First-principles data

Crystal  Symmetry  Functional  Volume [Å³/atom]
Ca-Au-Ga compound Ca4AuGa  C2/c, no. 15  r2SCAN meta-GGA  31.2
Fe7Ge4 (iron germanide)  P-6m2, no. 187  r2SCAN meta-GGA  13.1
Tl3Sc2CrSe6 (thallium scandium chromium selenide)  C2/m, no. 12  r2SCAN+rVV10  24.8
Ba2Pd5Si4 (barium palladium silicide)  Cmce, no. 64  r2SCAN meta-GGA  20.1
Co-Ir compound Co3Ir  Pnma, no. 62  r2SCAN meta-GGA  11.8
KAmHP3O10  P-1, no. 2  r2SCAN meta-GGA  13.5
VCu6Zn5  Cmmm  r2SCAN meta-GGA  12.6
Zr-Ti-Ga compound Zr2TiGa2  Immm, no. 71  r2SCAN meta-GGA  19.1